[PET-OMat-S+D3(BJ) (machine-learned potential)] CdSiMoO6 in #149: lowest q = 0 optical phonon frequency ν_opt (minus sign if imaginary) = 94.67 cm-1
[PBEsol] BiCuSeO in #129: lowest q = 0 optical phonon frequency ν_opt (minus sign if imaginary) = 52.86 cm-1
[PBEsol] Bi2IrAlO6 in #123: lowest q = 0 optical phonon frequency ν_opt (minus sign if imaginary) = -320.2 cm-1
[PBE] SrMg2P2 in #164: lowest q = 0 optical phonon frequency ν_opt (minus sign if imaginary) = 123.4 cm-1, ε_∞ (isotropic average) = 7.779
[Tersoff (force field)] ordered Ge0.75Si0.25 in #12, -1.6% biaxial strain parallel to (100): lowest q = 0 optical phonon frequency ν_opt (minus sign if imaginary) = 163.1 cm-1
[r2SCAN] TiVCN in #123, lattice fixed to that of TiNbCN: lowest q = 0 optical phonon frequency ν_opt (minus sign if imaginary) = 189.7 cm-1
[LDA] Al3As2P in #156: lowest q = 0 optical phonon frequency ν_opt (minus sign if imaginary) = 66.24 cm-1
[PET-OMAD-S (machine-learned potential)] SnGeSiN4 in #24: lowest q = 0 optical phonon frequency ν_opt (minus sign if imaginary) = 100.5 cm-1
[EAM (force field)] TiTaAl6 in Cmmm: lowest q = 0 optical phonon frequency ν_opt (minus sign if imaginary) = -52.76 cm-1
[MACE-MPA-0 (machine-learned potential)] BaSrIrO4 in I4mm: lowest q = 0 optical phonon frequency ν_opt (minus sign if imaginary) = 78.79 cm-1
[PET-OMat-S (machine-learned potential)] dhcp Al, +2% biaxial strain parallel to (0001): lowest q = 0 optical phonon frequency ν_opt (minus sign if imaginary) = 75.53 cm-1
[rigid-ion Morse (force field)] ordered Ba0.5Sr0.5TiO3 in #225, +3% [111] uniaxial strain, lateral dimensions fixed: lowest q = 0 optical phonon frequency ν_opt (minus sign if imaginary) = 114.8 cm-1